DFT results

perovskite BaTiO3 with 4 Sr for Ba and 4 Zr for Ti in 8 formula units, one quasi-random cell, stress-free; LDA (remark: not checked against measurements); total energy relative to the perovskite end members (0.5 BaTiO3 + 0.5 SrZrO3): 70.3 meV per formula unit